Compound & Case & Method & Remark & Result \\
\hline
bare W(110) & reaction MoCp2H2 → C10H11Mo* + H* (by C-H scission; MoCp2H2 = bis(cyclopentadienyl)dihydridomolybdenum) at a full inhibitor layer of acetylacetone (enol) (bound by Hacac → C5H7O2* + ½ H2; 2.7 per nm²), 1.48 nm² cell, gas at 10 Pa & transition-state theory on r²SCAN+rVV10 & not checked against measurements; assumes that the H is carried off; the inhibitors move aside, over an unknown barrier; with estimated vibrations & log10 of the net rate per site in s⁻¹, ignoring competing reactions (150 °C) -22.6; log10 of the net rate per site in s⁻¹, ignoring competing reactions (250 °C) -18.5; log10 of the net rate per site in s⁻¹, ignoring competing reactions (350 °C) -15.6 \\
chlorinated (-111) face of monoclinic-phase HfO₂ with 2.3 singly coordinated and 6.9 bridging Cl ligands per nm² & MoO2Cl2 adsorbed, slab cell with a surface area of 1.31 nm² & r²SCAN+rVV10 & includes the strain of a crowded layer & shortest distance from the molecule's Mo to the surface's Cl 3.36 Å; net Bader charge of the adsorbed molecule -0.01 e \\
pristine TiN(100) & reaction Si2Cl6 → SiCl3* + SiCl3* at a full inhibitor layer of butanethiol (bound by BuSH → C4H9S* + ½ H2; 5.6 per nm²), less one molecule per cell,, 10 Pa gas pressure, 1.78 nm² cell & transition-state theory on r²SCAN+rVV10 & not checked against measurements; from a constrained structure, not a true saddle; the final products' energy is unknown; the reference layer relaxed to a lower form; with estimated vibrations & log10 of the net rate per site in s⁻¹, ignoring competing reactions (250 °C) -31.5; log10 of the net rate per site in s⁻¹, ignoring competing reactions (400 °C) -24.8; log10 of the net rate per site in s⁻¹, ignoring competing reactions (550 °C) -20.5 \\
amorphous SiO2 with 4.1 OH per nm² & reaction O-H* + Ru(EtCp)2 → O-Ru(EtCp)* + EtCpH (Ru(EtCp)2 = bis(ethylcyclopentadienyl)ruthenium) at a full inhibitor layer of tris(dimethylamino)(methyl)silane (bound by SiMe(NMe2)3 + H* → SiC5H15N2* + C2H7N; 1.4 per nm²), 1.45 nm² cell, gas at 10 Pa & transition-state theory on rev-vdW-DF2//r²SCAN+rVV10 & not checked against measurements; one patch of a glass that a learned potential made; the slab has a lower form; with estimated vibrations & log10 of the rate constant of desorption of the gaseous product in s⁻¹ (250 °C) 7.4; log10 of the reaction probability per collision (250 °C) -24.6 \\